Computed values

compound & symmetry & system & theory & remark & result \\
\hline
AgGe$_{2}$LaO$_{6}$ & P4/mmm, no. 123 & under 8 GPa & DFT (PBE) & - & volume 10.9 Å³/atom \\
AsIn$_{2}$N & P$\bar{4}$m2, no. 115 & - & PBEsol+D3 & - & volume 21.3 Å³/atom \\
TiNbWN3 & P3m1 & - & SevenNet-0 (machine-learned potential) & - & energy of formation -0.92 eV/atom \\
Pb2SnTiO6 & P4mm & - & SevenNet-l3i5 (machine-learned potential) & without LO-TO splitting & top optical phonon 704 cm-1 \\
SrCaNb2O6 & P4/mmm & - & DFT (r2SCAN) & - & volume 13.0 Å³/atom \\
Au$_{2}$MnO$_{4}$Sc & P$\bar{3}$m1, no. 164 & - & DFT (PBE) & - & volume 13.5 Å³/atom \\
Ge$_{4}$Ni$_{2}$PdPt & Pm, no. 6 & - & SevenNet-0 (machine-learned potential) & - & volume 15.1 Å³/atom \\
goethite (FeHO$_{2}$) & Pnma, no. 62 & non-spin-polarized & DFT (PBEsol) & - & density of states within about 0.4 eV of the Fermi level 0.742 states/eV per atom \\
AgAlMo2O8 & P2/c & - & DFT (PBEsol) & - & hole mass (harmonic mean over directions) 2.163 m_e \\
MoSTe$_{3}$V & P3m1, no. 156 & at the lattice parameters of WMoSTe$_{3}$ & HSEsol & - & largest spin moment on one atom 1.406 μB \\
GeHfRh & P$\bar{6}$2m, no. 189 & - & DFT (r2SCAN) & - & volume 16.3 Å³/atom \\
L21 GeNi$_{2}$Zn & - & under 3 GPa & DFT (r2SCAN) & - & volume 11.6 Å³/atom \\
O$_{8}$PVY$_{2}$ & I$\bar{4}$m2, no. 119 & (001) plane strained biaxially by -3% & DFT (r2SCAN) & - & energy relative to the unstrained cell 20.56 meV/atom; mean in-plane stress, positive in tension -8.889 GPa \\
Al$_{3}$Ga$_{2}$N$_{8}$Y$_{3}$ & Pm, no. 6 & at the lattice parameters of In$_{3}$Ga$_{2}$Al$_{3}$N$_{8}$ & DFT (r2SCAN) & - & mean electron mass 0.32 m_e \\
O$_{6}$SnSr$_{2}$Ti & I4/m, no. 87 & (100) plane strained biaxially by -4.5% & rigid-ion Morse (force field) & - & volume 12.0 Å³/atom \\
CaSnPbCl6 & P312 & +1.2% biaxial strain in the (0001) plane & DFT (PBEsol) & - & lattice constant a 7.157 Å; lattice constant c 5.930 Å; density 3.653 g/cm³; mean distance to the nearest neighbour 2.772 Å; shortest distance from Ca to its first shell of neighbours 2.749 Å; longest distance from Ca to its first shell of neighbours 2.749 Å \\